Computed values

Task: estimate the r²SCAN result for the (10-13) surface of SrWN2 (P63/mmc).
Answer: E_surf 1.21 J m-2

Q: What does r²SCAN give for the (0001) surface of D019 Fe3Sn (P63/mmc)?
A: The E_surf is 1.51 J m-2.